Calculated properties

With r²SCAN+U, we obtain for tetragonal strontium copper ruthenium oxide Sr10CuRu4O20 (I4/m) a computed band gap of 0.38 eV.
Calculations on KGdCdTe3 (Cmcm) with r²SCAN+rVV10 yield a hole mass along the a-axis of 0.24 m0, a mh* along c of 1.7 m0 and a hole effective mass along b of 1.7 m0.
Calculations on orthorhombic K8P2Po (Immm) with r²SCAN+rVV10 yield an average electron effective mass of 0.22 m0.
Calculations on L21 Co2GeZn with DFT (r2SCAN) yield a nearest-neighbour bond length d(Co–Ge) of 2.46 Å and a nearest-neighbour bond length d(Co–Zn) of 2.46 Å.